First-principles data

[DFT (r2SCAN)] rhombohedral Cu6Au12Ge in R-3: volume = 15.8 Å³ per atom